First-principles data

Compound & Space group & Case & Functional & Remark & Result \\
\hline
hexagonal silicon carbide & #186 & Si-site Ni at the Si-core Frank partial dislocation of vacancy character, 4H polytype, b = 1/4[0001], u = ⟨11-20⟩, stacking-fault plane (0001), lowest-energy core model found, linear defect density 1 per 12.3 Å & HSE06 on r2SCAN geometries & the same calculation in r2SCAN missed its lab check in Si; the clean core has a lower form, which was corrected for & binding energy to the dislocation (positive if they attract, charge -1) 2.35 eV; binding energy to the dislocation (positive if they attract, charge +1) 3.02 eV; binding energy to the dislocation (positive if they attract, charge 0) 2.64 eV \\
cubic gallium arsenide & #216 & Si replacing Ga at a full screw dislocation, Burgers vector 1/2⟨110⟩, line along ⟨110⟩, core structure: glide set, reconstructed with a double period, one defect per 16.0 Å of line & r2SCAN & this method missed its lab check in Si & binding energy to the dislocation (positive if they attract, Fermi level at mid-gap, charge 0 at the core and +1 in the bulk) 0.30 eV; binding energy to the dislocation (positive if they attract, charge +1) 0.20 eV \\
cubic boron arsenide & #216 & phosphorus on the boron sublattice at the B-core 90° Shockley partial dislocation, Burgers vector 1/6⟨112⟩, line along ⟨110⟩, glide plane (111), core structure: glide set, with the double-period reconstruction, one defect per 13.5 Å of line & HSE06 on r2SCAN geometries & the same calculation in r2SCAN missed its lab check in Si; includes the potential of a charged line, which depends on the cell & binding energy to the dislocation (positive if they attract, Fermi level 0.13 eV above the valence band) 2.44 eV; binding energy to the dislocation (positive if they attract, Fermi level 0.98 eV above the valence band) 2.44 eV \\
cubic gallium antimonide & #216 & substitutional Cd on the Ga site at the Sb-core 90° Shockley partial, Burgers vector 1/6⟨112⟩, line along ⟨110⟩, glide plane (111), core structure: glide set, with the double-period reconstruction, one defect per 17.3 Å of line & r2SCAN & this method missed its lab check in Si; includes the potential of a charged line, which depends on the cell & binding energy to the dislocation (positive if they attract, Fermi level 0.07 eV above the valence band) 0.60 eV; binding energy to the dislocation (positive if they attract, Fermi level 0.35 eV above the valence band) 0.60 eV \\